First-principles data

According to HSE06 hybrid DFT, PbMoO4 (lead molybdate) (I4_1/amd) has a calculated band gap of 4.20 eV. According to r2SCAN meta-GGA, the (001) surface of Li2BaGeS4 (I-42m) has a surface energy of 0.57 J/m².